Task: estimate the DD-RSH-CAM result for oxygen at a substitutional site (O$_\text{Ge}$) in Ge (remark: an unsure finite-size correction; spin-orbit coupling matters here, and is left out; a less sure level; this method missed its lab check).
Answer: acceptor ionization energy (0/-1) 0.18 eV and (0/-1) CTL below the CBM 0.54 eV
In experiments on Ge (Fd-3m), the defect level above the valence band is 0.3 eV (for O, acceptor (0/-), substitutional).